At the r2SCAN meta-GGA level, a Zn atom (bonded to 4 O and 1 H; to 5 O without the defect; 1.93 Å from the defect) at an O vacancy with one H 3.9 Å away (charge -1; as H on metal; the missing O was bonded to 2 Ga and 2 Zn; the metals nearest to the vacant site are Ga at 1.4 Å, Ga at 1.7 Å, Ga at 2.1 Å, Ga at 3.0 Å and Ga at 3.6 Å) in amorphous Ga-Zn oxide (Ga:Zn = 5:1) (remark: not checked against measurements; a learned potential made the glass; metals trap two of the electrons; without the cell's charged background, about 0.2 eV higher per unit of positive charge; with the core hole its sign may differ) shows an initial-state chemical shift of the Zn 1s binding energy from its mean in the defect-free film of -0.12 eV and a defect-induced initial-state shift in the Zn 1s binding energy of the same atom of -0.08 eV.

At the r2SCAN meta-GGA level, a Zn atom (with a share of the trapped electrons; neighbours O at 2.01, 2.01 and 2.12 Å; nearest metal Zn at 2.42 Å; 4.44 Å from the defect) at interstitial H (charge -1; as a hydroxyl; nearest metals Zn at 2.5 Å, Ga at 2.7 Å, Zn at 2.7 Å, In at 2.9 Å and In at 2.9 Å) in a-InGaZnO (In:Ga:Zn = 2:1:3) (remark: not checked against measurements; a learned potential made the glass; it may ionize in a larger cell; metals trap two of the electrons, and in HSE06 such forms are almost never as stable as charge +1; includes a lasting rearrangement of the glass; without the cell's charged background, about 0.2 eV higher per unit of positive charge; with the core hole its sign may differ) shows an initial-state chemical shift of the Zn 1s binding energy from its mean in the defect-free film of 1.04 eV and a defect-induced initial-state shift in the Zn 1s binding energy of the same atom of 1.12 eV.

According to r2SCAN meta-GGA, a Zn atom (bonded to 4 O; 3.98 Å from the defect) at an O vacancy (charge +2; the missing O was bonded to 3 In and 1 Zn; nearest metals In at 2.5 Å, In at 2.6 Å, Zn at 2.7 Å, In at 2.9 Å and In at 3.4 Å) in amorphous In-Ga-Zn oxide (In:Ga:Zn = 3:1:1) (remark: not checked against measurements; a learned potential made the glass; without the cell's charged background, about 0.2 eV higher per unit of positive charge; with the core hole its sign may differ) has an initial-state chemical shift of the Zn 1s binding energy from its mean in the defect-free film of 0.21 eV and a defect-induced initial-state shift in the Zn 1s binding energy of the same atom of 0.35 eV.

At the r2SCAN meta-GGA level, a Zn atom (neighbours O at 1.92, 2.03 and 2.07 Å; H at 1.60 Å; nearest metal Zn at 2.56 Å; 1.6 Å from the defect) at interstitial H (charge -1; as H on metal; nearest metals Zn at 1.6 Å, Zn at 1.8 Å, Ga at 2.9 Å, Zn at 3.2 Å and Zn at 3.3 Å) in amorphous Ga-Zn oxide (Ga:Zn = 1:1) (remark: not checked against measurements; a learned potential made the glass; usually not the lowest form at this charge; without the cell's charged background, about 0.2 eV higher per unit of positive charge; with the core hole its sign may differ) shows an initial-state chemical shift of the Zn 1s binding energy from its mean in the defect-free film of 0.37 eV and a defect-induced initial-state shift in the Zn 1s binding energy of the same atom of -0.02 eV.

According to r2SCAN meta-GGA, a Zn atom (bonded to 4 O; 3.90 Å from the defect) at interstitial H (charge -1; as H on metal; nearest metals Zn at 1.6 Å, Ga at 2.6 Å, Zn at 2.7 Å, Zn at 3.0 Å and Ga at 3.0 Å) in non-crystalline Ga-Zn oxide of metal composition Ga:Zn = 1:5 (remark: not checked against measurements; a learned potential made the glass; usually not the lowest form at this charge; includes a lasting rearrangement of the glass; without the cell's charged background, about 0.2 eV higher per unit of positive charge; with the core hole its sign may differ) has an initial-state chemical shift of the Zn 1s binding energy from its mean in the defect-free film of -0.17 eV and a defect-induced initial-state shift in the Zn 1s binding energy of the same atom of -0.06 eV.

According to r2SCAN meta-GGA, a Zn atom (bonded to 5 O; to 4 O without the defect; 3.72 Å from the defect) at an O vacancy holding one H (charge -1; as H on metal; the missing O was bonded to 2 In and 2 Zn; nearest metals Zn at 1.8 Å, In at 2.3 Å, In at 2.4 Å, Zn at 2.7 Å and Zn at 3.6 Å) in non-crystalline In-Zn oxide of metal composition In:Zn = 1:5 (remark: not checked against measurements; a learned potential made the glass; it may ionize in a larger cell; metals trap two of the electrons, and in HSE06 such forms are almost never as stable as charge +1; without the cell's charged background, about 0.2 eV higher per unit of positive charge; with the core hole its sign may differ) has an initial-state chemical shift of the Zn 1s binding energy from its mean in the defect-free film of -0.01 eV and a defect-induced initial-state shift in the Zn 1s binding energy of the same atom of 0.14 eV.

According to r2SCAN meta-GGA, a Zn atom (bonded to 4 O; 3.56 Å from the defect) at an O vacancy holding one H (charge +1; as H on metal; the missing O was bonded to 4 In; nearest metals In at 2.0 Å, In at 2.4 Å, In at 2.4 Å, In at 2.9 Å and In at 3.4 Å) in amorphous In-Zn oxide (In:Zn = 5:1) (remark: not checked against measurements; a learned potential made the glass; without the cell's charged background, about 0.2 eV higher per unit of positive charge; with the core hole its sign may differ) has an initial-state chemical shift of the Zn 1s binding energy from its mean in the defect-free film of -0.20 eV and a defect-induced initial-state shift in the Zn 1s binding energy of the same atom of -0.02 eV.

At the r2SCAN meta-GGA level, a Zn atom (bonded to 4 O; 3.00 Å from the defect) at interstitial H (charge -1; as H on metal; nearest metals In at 1.9 Å, In at 2.0 Å, Zn at 2.5 Å, Zn at 2.8 Å and In at 3.0 Å) in non-crystalline In-Zn oxide of metal composition In:Zn = 2:1 (remark: not checked against measurements; a learned potential made the glass; usually not the lowest form at this charge; without the cell's charged background, about 0.2 eV higher per unit of positive charge; with the core hole its sign may differ) shows an initial-state chemical shift of the Zn 1s binding energy from its mean in the defect-free film of 0.16 eV and a defect-induced initial-state shift in the Zn 1s binding energy of the same atom of 0.08 eV.

At the r2SCAN meta-GGA level, a Zn atom (bonded to 4 O; 3.95 Å from the defect) at an O vacancy (charge +2; the missing O was bonded to 2 Ga and 1 Zn; nearest metals Ga at 2.1 Å, Zn at 2.1 Å, Ga at 2.5 Å, Zn at 2.8 Å and Ga at 3.1 Å) in non-crystalline Ga-Zn oxide of metal composition Ga:Zn = 2:1 (remark: not checked against measurements; a learned potential made the glass; includes a lasting rearrangement of the glass; without the cell's charged background, about 0.2 eV higher per unit of positive charge; with the core hole its sign may differ) shows an initial-state chemical shift of the Zn 1s binding energy from its mean in the defect-free film of 0.09 eV and a defect-induced initial-state shift in the Zn 1s binding energy of the same atom of -0.16 eV.

According to r2SCAN meta-GGA, a Zn atom (bonded to 5 O; 3.00 Å from the defect) at an O vacancy with one H 2.7 Å away (charge -1; as H on metal; the missing O was bonded to 1 In and 3 Zn; the metals nearest to the vacant site are In at 1.4 Å, Zn at 2.2 Å, Zn at 2.4 Å, Zn at 3.0 Å and In at 3.2 Å) in InGaZnO4 (amorphous) (remark: not checked against measurements; a learned potential made the glass; metals trap two of the electrons, and in HSE06 such forms are almost never as stable as charge +1; includes a lasting rearrangement of the glass; without the cell's charged background, about 0.2 eV higher per unit of positive charge; with the core hole its sign may differ) has an initial-state chemical shift of the Zn 1s binding energy from its mean in the defect-free film of 0.47 eV and a defect-induced initial-state shift in the Zn 1s binding energy of the same atom of 0.41 eV.

At the r2SCAN meta-GGA level, a Zn atom (bonded to 5 O; 3.76 Å from the defect) at an O vacancy with one H 4.0 Å away (charge -1; as H on metal; the missing O was bonded to 2 In and 2 Zn; the metals nearest to the vacant site are In at 1.3 Å, In at 1.7 Å, In at 2.8 Å, Zn at 3.8 Å and Ga at 3.8 Å) in a-InGaZnO (In:Ga:Zn = 3:1:2) (remark: not checked against measurements; a learned potential made the glass; metals trap two of the electrons, and in HSE06 such forms are almost never as stable as charge +1; without the cell's charged background, about 0.2 eV higher per unit of positive charge; with the core hole its sign may differ) shows an initial-state chemical shift of the Zn 1s binding energy from its mean in the defect-free film of -0.59 eV and a defect-induced initial-state shift in the Zn 1s binding energy of the same atom of -0.15 eV.

At the r2SCAN meta-GGA level, a Zn atom (bonded to 4 O; 2.81 Å from the defect) at an O vacancy holding two H (charge +2; as one H on metal and a hydroxyl; the missing O was bonded to 2 In and 1 Zn; nearest metals Zn at 1.9 Å, In at 2.0 Å, In at 2.0 Å, In at 3.2 Å and Zn at 3.9 Å) in non-crystalline In-Zn oxide of metal composition In:Zn = 1:2 (remark: not checked against measurements; a learned potential made the glass; without the cell's charged background, about 0.2 eV higher per unit of positive charge; with the core hole its sign may differ) shows an initial-state chemical shift of the Zn 1s binding energy from its mean in the defect-free film of -0.04 eV and a defect-induced initial-state shift in the Zn 1s binding energy of the same atom of -0.21 eV.